DFT (PBEsol) predicts that CsCuCdS2 (Cmme) (remark: doubtful) has a harmonic mean of the directional hole effective masses of 1.260 m_0.

DFT-LDA predicts that neutral H at an interstitial site (H_i) in Nb6WIr (Amm2) (relative to the pure elements, supercell of 32 atoms) (remark: doubtful: it includes the strain energy of another functional's geometry) has a defect formation enthalpy ΔH_f of -0.56 eV.

SG4 gives Sc4TeSe3Cl4 (Fmm2) a calculated electronic band gap of 0.97 eV.

DFT (PBEsol) predicts that a neutral Sr monovacancy (V_Sr) (site 2 of 2) in Sr3Cu4As4 (P-3m1) (relative to the pure elements, supercell of 33 atoms) has a defect formation enthalpy ΔH_f of 3.79 eV.